formula	space group	system	functional	remark	result	measured
Be3Cd2Mg3S8	#35	-	GGA-PBEsol	-	formation enthalpy -1.0 eV atom⁻¹	-
BiSbTe3	P21/m	sheet, 1 layer	PBE0@PBE	-	theoretical energy band gap 1.9 eV	-
MoWSeS3	#156	-	GFN1-xTB (tight binding)	-	modulus of rigidity (Hill average) 30.53 GPa; isotropic Young's modulus in the Voigt–Reuss–Hill (VRH) scheme 77.76 GPa; enthalpy of mixing ΔH_mix from the P-6m2 end members WMoSe4 and WMoS4 -29.96 meV per atom; ν (Hill average) 0.273	-
diamond cubic Si	-	P substitutional, substituted fraction x = 1/54	r²SCAN	doubtful: it includes the strain energy of another functional's geometry	substitutional energy 0.3 eV	-
AlLuGa2O6	#146	-	GGA-PBEsol	doubtful	formation enthalpy -2.7 eV atom⁻¹	-
Ga2InScO6	#164	(10-10) slab, 5.7 Å thin film	PBE+rVV10L	-	theoretical energy band gap 2.1 eV	-
In6PN5	#157	(10-10) slab, 5.5 Å thin film	MACE-MPA-0 (machine-learned potential)	-	specific surface energy 1.2 J/m²	-
Ti6CN5	#10	neutral C on the N site (site 3 of 3), 24-atom simulation cell	GGA-PBEsol	-	density of states within about 0.4 eV of the Fermi energy 0.358 states/eV per atom	-
W6Cr7	R-3m	(10-11) surface, 8.2 Å film	GGA-PBE	doubtful	density of states within about 0.2 eV of the Fermi energy 1.175 states/eV per atom	-
Sc2InAlO6	#8	-	GGA-PBE	doubtful: it includes the strain energy of another functional's geometry	formation enthalpy -2.8 eV atom⁻¹	-
AlInPAs	#156	As-site C, substituted fraction x = 1/9	PBE+D3(BJ)	doubtful: it includes the strain energy of another functional's geometry	substitutional energy 2.0 eV	-
Ti3S4	#176	-	GGA-PBEsol	-	a 9.385 Å; length of lattice vector c 3.340 Å; ρ 3.543 g/cm^3; mean NN distance 2.401 Å; min. internuclear distance 2.393 Å	Ti3S4 (phase not stated): density = 3.75 g/cm³
AlBAs2	-	(11-20) surface slab, film thickness ~9 Å, {110}-oriented with respect to the parent cubic axes	LAK	-	ionization potential 5.2 eV	-
BaHgPb	C2/m	Sr substituting for Ba, 12.5% Sr	LDA	-	density of states within about 0.4 eV of the Fermi energy 0.350 states/eV per atom	-
CdZnS2	R3m	(11-20) surface, 8.0 Å film	HSE06@PBE	-	electron affinity 3.9 eV	-
Ga3PAs2	#44	(100) slab, 5.9 Å thin film	HSE03	-	theoretical minimum vertical band gap 1.215 eV	-
InScY2N4	#119	-	r²SCAN	-	a 4.775 Å; length of lattice vector c 9.428 Å	-
AlGaInAs3	#156	-	revPBE	doubtful	modulus of rigidity (Hill average) 30.61 GPa; isotropic Young's modulus in the Voigt–Reuss–Hill (VRH) scheme 77.12 GPa; C11 98.04 GPa; C12 36.89 GPa; C13 25.33 GPa; C33 110.2 GPa	-
MnInO3	#194	neutral Mn monovacancy, 30-atom simulation cell	GGA-PBEsol	not the ground state	average outward movement of the atoms coordinating the defect site 0.285 Å; maximum displacement of a host atom from its unrelaxed position 0.404 Å	-
ordered NiGe0.5Si0.5	#4	-	GGA-PBE	doubtful: it includes the strain energy of another functional's geometry	formation enthalpy -0.2 eV atom⁻¹	-
CsCl-type AlPd	-	(110) slab, 12.9 Å thin film	r²SCAN	-	theoretical energy band gap 0.0 eV	-
Mn2SrAs2	#164	(11-20) slab, 7.9 Å thin film	GGA-PBEsol	not the ground state	density of states within about 0.2 eV of the Fermi energy 0.655 states/eV per atom; spin polarization ratio near the Fermi energy -5.17 %; largest local spin magnetic moment μ_spin 2.874 Bohr magnetons	-
BaCl2	-	(110) surface slab, roughly 10 Å in thickness, outermost Ba sites occupied by Pb	PBEsol+D3(BJ)	-	ionization potential 6.8 eV	-
LiNbSO	Pmm2	neutral Li vacancy, 32-atom cell	GGA-PBE	-	density of states within about 0.4 eV of the Fermi energy 0.359 states/eV per atom	-
ZrTi2CN2	#107	(110) slab, 8.7 Å thin film	vdW-DF-cx	-	WF 3.0 eV	-
NbNaO3	#161	(11-20) slab, 5.4 Å thin film	GGA-PBE	-	electron affinity 2.2 eV	-
ZnBe3STe3	#160	-	PBEsol+D3(BJ)+U	-	hole effective mass (harmonic mean over directions) 0.305 m₀	-
ZrMoN2	P-6m2	(11-20) surface, 6.0 Å film	GGA-PBEsol	-	specific surface energy 1.9 J/m²	-
Ta3AlC2	P63/mmc	neutral C-on-Al antisite, 48-atom cell, from the pure elements	SevenNet-l3i5 (machine-learned potential)	-	defect formation enthalpy ΔH_f 4.5 eV	-
Zr3SiGe2N8	#5	-	PET-OMat-S+D3(BJ) (machine-learned potential)	-	volume per atom 12 A^3/atom	-
CoRhAl4	R-3m	(11-20) surface, 6.1 Å film	GGA-PBE	-	WF 4.4 eV	-
BaNCSCl	P21/m	(010) surface, 4.6 Å film	HSE06@PBE	-	electron affinity 1.8 eV	-